First-principles data

According to DFT-PBEsol, Ba3PdSn3 (P-1) has a lattice constant a of 4.878 Å, a b of 6.642 Å and a c-axis lattice parameter of 15.65 Å.